Computed values

r2SCAN predicts that a Hf atom occupying a Zr lattice site (HfZr) (site 1 of 3) in Zr₁₀Si₇ (space group P-31m) (1/30 substitution) has a density of states N(E) averaged over approximately E_F ± 0.4 eV of 0.564 states/eV per atom.

optPBE-vdW predicts that NdY3S6 (space group P21/m) has a largest single-site spin moment (m_max) of 2.887 μB.

PBEsol predicts that Hf5PtZn4 (space group P4/mmm) has a ΔE_f of -0.36 eV/atom.

optPBE-vdW predicts that Cd substituting for Pd in Y2Pd2In (space group P4/mbm) (1 in 12) has a density of states N(E) averaged over approximately E_F ± 0.4 eV of 0.633 states/eV per atom.

PET-MAD-S 1.6 (machine-learned potential) predicts that MgScRhPd (space group F-43m) has a ΔE_f of -0.85 eV/atom.

HSE06 gives Au substituting for Zn (site 3 of 5) in Ba2AgZn7 (space group P-4m2) (1 in 28) (remark: doubtful: it relaxed to a cell whose proportions differ from the given one's by over 8%) a density of states N(E) averaged over approximately E_F ± 0.4 eV of 0.482 states/eV per atom.

PET-OMat-S (machine-learned potential) gives neutral antisite Si on the Au sublattice (SiAu) in BaAuIn₂Si (space group I4mm) (25-atom cell, chemical potentials of the pure elements) a defect formation enthalpy ΔH_f of 1.45 eV.

SevenNet-0 (machine-learned potential) predicts that a S atom occupying a Se lattice site (SSe) in Y₂Ga₂Se (space group R-3m) (1/7 substitution) has a substitution energy of -0.30 eV.

PBEsol gives the neutral Mo self-interstitial (Moᵢ) in Ti₇MoCN₃ (space group Cm) (36-site supercell) a density of states N(E) averaged over approximately E_F ± 0.4 eV of 0.546 states/eV per atom.

PET-OMat-S (machine-learned potential) gives La₂Ru₂Zn (space group Immm) an atomic volume of 21.7 Å³/atom.

TASK gives a Nb atom occupying a Mo lattice site (NbMo) in La₂MoO₅ (space group I4/m) (1/4 substitution) (remark: doubtful: the run may have ended in a false, metastable or unconverged electronic or spin state) a total magnetization of the cell of 2.995 μB and a largest single-site spin moment (m_max) of 0.623 μB.

r²SCAN+rVV10 gives the (10-10) surface of Mn6Ge2P (space group P-62m) (5.5 Å film) a density of states N(E) averaged over approximately E_F ± 0.2 eV of 0.619 states/eV per atom, a spin polarization near E_F of -18.18 % and a largest single-site spin moment (m_max) of 3.765 μB.

Tersoff (force field) gives Si₃C(001) (space group Cmcm) (film thickness 10.0 Å) a surface energy of 1.33 J m-2.

HSE06 gives In₂Al₄P₅As (space group P3m1) a ΔE_f of -0.55 eV/atom.

rev-vdW-DF2 predicts that Ga₂Se₅ (space group C2/m) has a theoretical band gap E_g of 0.96 eV.

PBEsol predicts that Fe₂ZnAl (space group P4/mmm) has an atomic volume of 12.1 Å³/atom.